Computed values

[BEEF-vdW on rescaled rev-vdW-DF2 geometries] interstitial nitrogen impurity just beneath the (111) face of copper, least tightly bound of 5 adsorbed N per cell (9.9 per nm²), incorporated at its most favorable site up to 2.15 Å into the slab, with the others kept on the surface (remark: the same calculation in rev-vdW-DF2 missed its lab check on pure metals; the layer reconstructs the surface, and other reconstructions may be lower; metastable, as a structure with a displaced host atom lies over 1 eV lower; reference state: metastable, as a structure with two adatoms bonded lies lower): relative energy vs. surface N = -0.89 eV
[RPBE on rescaled rev-vdW-DF2 geometries] N absorbed interstitially just under the Si-terminated NbSi2(10-12) surface, least tightly bound of 10 adsorbed N per cell (9.8 per nm²), incorporated at its most favorable site up to 2.15 Å into the slab, with the others kept on the surface (remark: the same calculation in rev-vdW-DF2 missed its lab check on pure metals; the layer reconstructs the surface, and other reconstructions may be lower): relative energy vs. surface N = -0.14 eV
[BEEF-vdW on rescaled rev-vdW-DF2 geometries] subsurface interstitial N under the Rh(100) surface, the most weakly bound atom of an adsorbed layer of 5.2 N atoms/nm² (3 per cell), with the others left on the surface, most stable site 2.15 to 4.3 Å deep (remark: the same calculation in rev-vdW-DF2 missed its lab check on pure metals): relative energy vs. surface N = 1.93 eV
[rev-vdW-DF2] subsurface interstitial N under the Mo(100) surface, 1.3 N atoms/nm², most stable site up to 2.15 Å deep (remark: this method missed its lab check on pure metals; run without spin, though it may be magnetic; reference state: run without spin, though it may be magnetic): relative energy vs. surface N = 1.99 eV